Calculated properties

rock-salt scandium monosulphide by vdW-DF2 -> DOS within ~0.4 eV of EF 0.661 states/eV per atom
(100) Pb4SnSe5 surface in Immm, no. 71, slab thickness = 6.4 Å by GAM -> electron work function 4.31 eV
IrCoNi4Al6 in I4mm, no. 107, neutral nickel antisite on the aluminum site (next to 6 Al, 2 Co, 2 Ir and 4 Ni), supercell size: 24 atoms by HSE -> DOS within ~0.4 eV of EF 0.372 states/eV per atom
FePtPdNi5 in P4/mmm, no. 123, cobalt incorporated on the nickel sublattice (next to 4 Fe and 8 Ni), sublattice concentration 1/20 by PET-OMat-S (machine-learned potential) -> substitution energy 0.10 eV
HgGeS, (11-20)-oriented slab, t ≈ 9 Å, outermost Ge atoms replaced with Pb by HSE -> conduction band minimum below the vacuum level 3.38 eV
δ′-SrSiO3 in P21/c, H substituting for O (site 3 of 6), 1 in 24 by vdW-DF-cx (remark: doubtful: it includes the strain energy of another functional's geometry) -> substitution energy 6.82 eV
Cd2Zn3O5 in R-3m, Mn substituting for Zn (site 1 of 2), 1 in 12 by revPBE0 -> total spin magnetic moment of the cell 5 Bohr magnetons, largest local magnetic moment (spin contribution) 4.474 Bohr magnetons
Pd2Cu13 in P-1, no. 2, neutral vacant copper site (site 4 of 7), supercell size: 30 atoms by HSE -> DOS within ~0.4 eV of EF 0.231 states/eV per atom